{"formula": "CoSi (cobalt monosilicide)", "sg": "P2_13", "case": "F bound to the Si vacancy, F next to 6 Co and 3 Si, including the vacancy's formation, F taken from F2 gas, removed Si referred to the pure element", "xc": "DFT (r2SCAN)", "remark": "not checked against measurements", "dissolution energy neglecting zero-point vibrations [eV]": 2.20, "dissolution energy including zero-point vibrational energy [eV]": 2.21}
{"formula": "V_O with added F near the a-Al2O3/a-InGaZn4O7 interface", "case": "0.2 Å into the amorphous InGaZn4O7 from interface 2", "xc": "hybrid DFT (HSE06)", "remark": "one site in one model", "net magnetic moment (spin only) in charge state +1 [Bohr magnetons]": 0.00, "d_min of the F atom (bond to In, q = +1) [angstrom]": 2.102, "intrinsic atomic orbital (IAO) partial charge of F in charge state +1 [e]": -0.54}